Simulation summary

Crystal	Case	Theory	Remark	Quadrupole coupling C_Q of ¹⁷O [MHz]
amorphous InGaZnO4 (cooled at 3 K/ps)	O atom (bonded to 1 In, 1 Ga and 1 Zn; 3.68 Å from the defect) at an O vacancy (charge 0; the missing O was bonded to 1 In, 1 Ga and 1 Zn; nearest metals In at 1.7 Å, Zn at 2.0 Å, Ga at 2.1 Å, Zn at 2.8 Å and Ga at 3.1 Å)	HSE06 on r²SCAN geometries	such values missed their lab check; a learned potential made the glass; it may ionize in a larger cell	3.37